Simulation summary

Task: estimate the DFT (r2SCAN) result for an O atom (bonded to 3 Ga; 3.15 Å from the defect) at interstitial H (charge -1; as H on metal; nearest metals Zn at 1.7 Å, In at 1.9 Å, Ga at 2.9 Å, In at 3.1 Å and Ga at 3.5 Å) in a-InGaZnO$_4$ (cooling rate 270 K/ps) (remark: not checked against measurements; a learned potential made the glass; usually not the lowest form at this charge; includes a lasting rearrangement of the glass; without the cell's charged background, about 0.2 eV higher per unit of positive charge; with the core hole its sign may differ).
Answer: O 1s XPS binding energy shift (initial-state approximation) referenced to the mean of all O sites in the defect-free film 0.52 eV and defect-induced initial-state shift in the O 1s binding energy of the same atom -0.06 eV